{"formula": "TiTaRe₄", "sg": "F4̄3m, cubic", "xc": "SOGGA", "calculated band gap [eV]": 0.00}
{"formula": "MgHgZnTe₃", "sg": "Imm2, orthorhombic", "case": "+1.8% shear strain between [010] and [001]", "xc": "GGA-PBEsol", "electron effective mass [electron masses]": 0.07}
{"formula": "RbIrAsO₆", "sg": "P312, trigonal", "xc": "OFR2", "calculated band gap [eV]": 0.00}
{"formula": "K2PbSnGeS4", "sg": "Cm", "xc": "r²SCAN", "median energy of the optical transitions [eV]": 4.382}
{"formula": "C9H7As3", "sg": "P-1", "case": "at 4 GPa", "xc": "r2SCAN+D3(BJ)", "longest distance from H to its first shell of neighbours [Å]": 1.088, "change in volume [%]": -22.25}
{"formula": "GaAl4BP6", "sg": "P3m1", "xc": "GFN1-xTB (tight binding)", "bulk modulus [GPa]": 79}
{"formula": "Zn₃STe₂", "sg": "P1, triclinic", "xc": "r²SCAN", "electron effective mass [electron masses]": 0.12}
{"formula": "CsLuS₂", "sg": "R3̄m, rhombohedral", "xc": "rVV10+U", "calculated band gap [eV]": 1.84}
{"formula": "LaTlInAsSe4", "sg": "P2/m", "xc": "HSE06", "density of states within about 0.2 eV of the Fermi level [states/eV per atom]": 0.020}
{"formula": "Co₄PdRu₃", "sg": "P6̄m2, hexagonal", "xc": "GGA-PBEsol", "remark": "not the ground state", "density of states within about 0.2 eV of the Fermi level [states/eV per atom]": 1.220, "spin polarisation near the Fermi level [%]": 3.72, "largest spin moment on one atom [μB]": 1.506}
{"formula": "Ga₂STe₂", "sg": "Imm2, orthorhombic", "case": "-0.75% biaxial strain in the (100) plane", "xc": "HSE06", "remark": "doubtful: two programs disagree under PBEsol", "shortest distance from Ga to its first shell of neighbours [Å]": 2.223, "longest distance from Ga to its first shell of neighbours [Å]": 2.223}
{"formula": "Ga₅Al₃P₅As₃", "sg": "Pm, monoclinic", "xc": "PBEsol+D3", "remark": "doubtful: it includes the strain energy of another functional's geometry", "formation energy [eV per atom]": -0.25}